ordered Mg₀.₂₅Zn₀.₇₅Sb in P2₁, monoclinic, temperature: 900, bands: hse06, carriers: holes, doping: 19; phonons at Γ and the response to a field (r2SCAN); static permittivity, as AMSET was given it: 25.3; polar phonon's effective energy: 17 meV
YCo₄Sn₃Sb₉ in R3, rhombohedral, temperature: 300, bands: hse06, carriers: electrons, doping: 19; phonons at Γ and the response to a field (r2SCAN+rVV10); static permittivity, as AMSET was given it: 94.9; polar phonon's effective energy: 11 meV
Cs₄HgGa₁₂Sb₆P₄ in I4̄3m, cubic, temperature: 900, bands: hse06, carriers: electrons, doping: 19; phonons at Γ and the response to a field (r2SCAN); static permittivity, as AMSET was given it: 17.4; polar phonon's effective energy: 22 meV
Ag₂Te₁₇ in C2, monoclinic, temperature: 600, bands: hse06, carriers: electrons, doping: 19; phonons at Γ and the response to a field (r2SCAN+rVV10); static permittivity, as AMSET was given it: 38.8; polar phonon's effective energy: 12 meV